Computed values

- Hg₅Te₄S in R3m, (10-11)-oriented surface, top layer a half layer of Hg, then Te, Hg and Te: r²SCAN+rVV10 WF 4.91 eV
- MnSiF₆ in R-3, (0001)-oriented surface, top layer a half layer of Mn, then 3 F: r²SCAN+U vertical relaxation of surface manganese (negative towards the centre of the slab) -1.80 angstrom
- YMn₄Al₈ in I4/mmm, (101)-oriented surface, top layer a half layer of Al, then Al and Mn₂Al₂: DFT (r2SCAN) WF 4.30 eV
- InGaZnO₄ in P2/m, nitrogen atom occupying an oxygen lattice site complexed with a nitrogen atom occupying an oxygen lattice site (NO–NO), ordered alloy: PBE0 (+1/+2) charge transition level above the VBM 2.43 eV, (-1/+1) charge transition level above the VBM 2.53 eV, (-2/-1) charge transition level above the VBM 2.72 eV
- Bi₃FeO₆ in Cmc2₁, (100)-oriented surface, top layer Bi, then O, from the bulk band edges: r²SCAN+U electron affinity (EA) 2.93 eV
- ZnAlON in Pmc21, C on N's site: hybrid DFT (HSE06) (0/+1) charge transition level above the VBM 0.69 eV, (0/+1) charge transition level below the CBM 2.75 eV, (-1/0) charge transition level above the VBM 1.66 eV, (-1/0) charge transition level below the CBM 1.78 eV
- Sm(SeO3)Cl in Pnma, C on O's site, site 4c at 0.25 0.25 0.81: r²SCAN with HSE06 band edges (remark: further charges may be stable) number of unpaired electrons in the +3 charge state 1, number of unpaired electrons in the +2 charge state 0.00, number of unpaired electrons in the +1 charge state 1, number of unpaired electrons in the 0 charge state 0.00
- BaAl₂O(BO₃)₂ in R32, nitrogen atom occupying an oxygen lattice site (NO), 18f (0.03, 0.57, 0.93): DD-RSH-CAM (0/+1) charge transition level above the VBM 2.97 eV, (0/+1) charge transition level below the CBM 6.28 eV, (-1/0) charge transition level above the VBM 5.38 eV, (-1/0) charge transition level below the CBM 3.87 eV
- ferroelectric orthorhombic HfO₂, magnesium atom occupying a hafnium lattice site complexed with an interstitial hydrogen atom (Mg_Hf–Hᵢ): hybrid DFT (HSE06) (remark: the host may rearrange around Mg_Hf–H_i(+2); a lower state of Mg_Hf–H_i(+2) may be missing; the host may rearrange around Mg_Hf(+1)) pair binding energy (Fermi level at the host's own trapped hole's level, > 0 is attractive) 0.41 eV
- cubic BaVO₃, (100)-oriented surface, top layer BaO, then VO₂: DFT (r2SCAN) WF 1.16 eV
- Cu₂HgSiTe₂S₂ in C2, nitrogen atom occupying a sulfur lattice site (NS): r²SCAN with HSE06 band edges (-1/0) charge transition level above the VBM 0.02 eV, (-1/0) charge transition level below the CBM 0.99 eV
- La₃BO₃N₂ in Pnma, missing oxygen atom (VO), direct coordinates 0.4 0.25 0.42, Wyckoff symbol 4c: r²SCAN with HSE06 band edges (remark: further charges may be stable) number of unpaired electrons in the +2 charge state 0.00, number of unpaired electrons in the +1 charge state 1, number of unpaired electrons in the 0 charge state 0.00
- ScPd₂In₄ in P4/mmm, (001)-oriented surface, top layer a half layer of Pd, then 2 In: DFT (r2SCAN) WF 4.16 eV
- SrCa₄P₈ in C2/m, germanium atom occupying a phosphorus lattice site (GeP), 4i site at (0.45, 0, 0.34), under the growth conditions most favorable for the defect: r²SCAN with HSE06 band edges (remark: further charges may be stable) formation energy with the Fermi level at midgap 0.18 eV
- orthorhombic Sb2Se3 in Pnma, (101) surface, ending in Se over Se, from the bulk band edges: hybrid DFT (HSE06) electron affinity (EA) 4.71 eV [measured: Sb2Se3 (Pnma): electron affinity = 4.15 eV]
- Li₄SeO₅ in C2/c, sodium atom occupying a lithium lattice site (NaLi), Wyckoff site 8f, x = 0.11, y = 0.17, z = 0.44, optimal growth conditions for forming this defect: r²SCAN with HSE06 band edges formation energy with the Fermi level at midgap 0.53 eV
- cubic HfW₂O₈, niobium atom occupying a hafnium lattice site (NbHf): r²SCAN with HSE06 band edges (remark: further charges may be stable) (0/+1) charge transition level above the VBM 3.70 eV, (0/+1) charge transition level below the CBM 1.74 eV, (-1/0) charge transition level above the VBM 4.46 eV, (-1/0) charge transition level below the CBM 0.98 eV, (-2/-1) charge transition level above the VBM 5.11 eV, (-2/-1) charge transition level below the CBM 0.33 eV
- Y₂Mo₃O₁₂ in Pba2, missing oxygen atom (VO), growth environment most conducive to this defect, lattice site 4c (0.01, 0.37, 0.43): r²SCAN with HSE06 band edges (remark: further charges may be stable) formation energy with the Fermi level at midgap 0.94 eV
- AlZr3N2 in P63/mmc, neutral Zr vacancy, site 2a at 0 0 0, Zr-rich: DFT (r2SCAN) E_f 3.70 eV
- orthorhombic LaScO₃ in Pnma, missing scandium atom (VSc): r²SCAN with HSE06 band edges zero-phonon transition energy for electron capture by the q = +1 defect 4.43 eV, reorganisation energy λ for electron capture by a centre of charge +1 3.26 eV, luminescence peak if a centre of charge +1 captures an electron radiatively 1.17 eV, emission linewidth at 300 K for electron capture by the +1 charge state 1.06 eV
- Cr₃Si₄ in I4/mmm, (110)-oriented surface, top layer Cr₃Si₄, then Cr₃Si₄: DFT (r2SCAN) isotropic surface stress f (tensile positive) 3.4 N/m
- Sr₂SnS₃F₂ in Pnma, neutral missing tin atom (VSn), under tin-rich conditions: DFT (r2SCAN) E_f 2.76 eV
- Sr₂NF in Fd-3m, (210)-oriented surface, top layer N (out of Sr₂N₂F₂), then Sr, Sr₂NF₂ (out of Sr₂N₂F₂) and Sr, from the bulk band edges: hybrid DFT (HSE06) ionization potential 3.37 eV
- BaSrZn₂O₂Se₂ in P3m1, missing oxygen atom (VO), Wyckoff position 1c at (2/3, 1/3, 0.45), chemical potential limit giving the lowest defect formation energy: r²SCAN with HSE06 band edges (remark: further charges may be stable) formation energy with the Fermi level at midgap 1.28 eV
- Al₂TeSe₂ in I4₁md, (110)-oriented surface, top layer a half layer of Se, then Al, from the bulk band edges: r²SCAN+rVV10 electron affinity (EA) 2.86 eV
- beta-BaCu₄S₃, cobalt atom occupying a copper lattice site (CoCu), Wyckoff site 8f, x = 0, y = 0.5, z = 0.13, optimal growth conditions for forming this defect: r²SCAN with HSE06 band edges (remark: The perfect crystal gains by a distortion that a defect or a carrier set off in another calculation, so it is probably unstable at 0 K, and these numbers are for the undistorted form) E_form at the VBM (q = +1) 0.19 eV, E_form at the VBM (q = 0) 0.66 eV, E_form at the VBM (q = -1) 2.23 eV
- Sr6ZrO8 in Fm-3m, interstitial O: r²SCAN with HSE06 band edges number of unpaired electrons in the +1 charge state 1, number of unpaired electrons in the 0 charge state 0.00, number of unpaired electrons in the -1 charge state 1, number of unpaired electrons in the -2 charge state 0.00
- tolovkite (IrSbS) in P213, (110) surface, ending in S over Ir: DFT (r2SCAN) isotropic surface stress f (tensile positive) 0.6 N/m
- AuAsO₄ in C2/c, fluorine atom occupying an oxygen lattice site (FO), 8f (0.02, 0.23, 0.07): r²SCAN with HSE06 band edges PL FWHM (300 K, hole capture, initial charge 0) 0.59 eV
- Ag₃VSe₃S in R3m, missing silver atom (Va_Ag), defect formation energy minimized over growth conditions: r²SCAN+rVV10 with HSE06 band edges formation energy with the Fermi level at midgap -0.03 eV
- PbTe0.486S0.514 in Fm-3m, random alloy: r²SCAN+rVV10 mean first-shell distance R for Pb–Te pairs 3.21 angstrom, mean first-shell distance R for Pb–S pairs 3.04 angstrom
- Ba2CuF6 in Cmce, (110) surface, ending in F over Ba, from the bulk band edges: DFT (r2SCAN) ionization potential 5.42 eV